Calculated properties

When SbTeSe4 (C2) is calculated with r²SCAN+D3(BJ), the V/N is 27 A^3/atom.

When Y5ScSb6 (C2/m) (-1.5% biaxial strain in the (001) plane) is calculated with PET-OMat-S (machine-learned potential), the V/N is 29 A^3/atom.

We ran DFT (PBEsol) on CaYB2S6 (R-3) and found that its V/N is 22 A^3/atom.

When InNi4Ga3 (R-3m) is calculated with MACE-MPA-0 (machine-learned potential), the V/N is 13 A^3/atom.